{"compound": "orthorhombic MgSiN2(100) grown on orthorhombic PbZrO3(100)", "method": "r²SCAN+rVV10", "ideal work of separation (W_sep) [J m-2]": 0.99, "d_min (film–substrate) [Å]": 1.68, "dipole-induced potential shift at the interface [eV]": 0.29}